Computed values

GGA-PBEsol predicts that SrRuP (P4/nmm) has a softest optical mode frequency at q = 0 (negative if unstable) of 85.93 cm-1.

EAM (force field) predicts that Co2Pt5Ni3 (C2/m) has a softest optical mode frequency at q = 0 (negative if unstable) of 62.00 cm-1.

PET-OMat-S (machine-learned potential) gives BaRhB (P4/nmm) a softest optical mode frequency at q = 0 (negative if unstable) of 45.24 cm-1.

GGA-PBEsol gives Pt4NiCu5 (C2/m) a softest optical mode frequency at q = 0 (negative if unstable) of 67.36 cm-1.

GGA-PBEsol predicts that Y2LuScO6 (P-6m2) has a softest optical mode frequency at q = 0 (negative if unstable) of 69.99 cm-1.

SevenNet-0 (machine-learned potential) predicts that MgHg2S3 (Cmc21) has a softest optical mode frequency at q = 0 (negative if unstable) of 27.71 cm-1.

PET-OMat-S (machine-learned potential) gives GaAlAsSb (Pmc21) a softest optical mode frequency at q = 0 (negative if unstable) of 49.02 cm-1.

PET-OMat-S (machine-learned potential) predicts that CsReCl6 (R-3) has a softest optical mode frequency at q = 0 (negative if unstable) of 28.53 cm-1.

EAM (force field) gives AgCu3Al2 (P3m1) a softest optical mode frequency at q = 0 (negative if unstable) of 43.12 cm-1.

MEAM (force field) gives Ni7Al3 (C2/m) a softest optical mode frequency at q = 0 (negative if unstable) of 106.0 cm-1.

PET-MAD-S 1.6 (machine-learned potential) gives Hf2InB2 (Cmmm) (remark: doubtful: it relaxed to a cell whose proportions differ from the given one's by over 8%) a softest optical mode frequency at q = 0 (negative if unstable) of 64.95 cm-1.

SevenNet-0 (machine-learned potential) predicts that MgZrRuRh (F-43m) has a softest optical mode frequency at q = 0 (negative if unstable) of 105.1 cm-1.

PET-OMat-S+D3(BJ) (machine-learned potential) gives Al5P2Sb3 (R3m) a softest optical mode frequency at q = 0 (negative if unstable) of 36.59 cm-1.

GGA-PBEsol gives CaRhZn (Pnma) a softest optical mode frequency at q = 0 (negative if unstable) of 43.11 cm-1.

GGA-PBEsol predicts that Nb2Co3Zn2 (R-3m) has a softest optical mode frequency at q = 0 (negative if unstable) of 107.2 cm-1.

PET-OMat-S (machine-learned potential) gives CaNiSi3 (I4mm) a softest optical mode frequency at q = 0 (negative if unstable) of 150.9 cm-1.